Calculated properties

DFT-PBEsol run on RuSi [Pm-3m], Si on Ru's site paired with one Ru vacancy (remark: not checked against measurements; may depend on the cell's size) finished: association energy for Ru vacancy and Si on Ru's site (positive means attraction) = 0.19 eV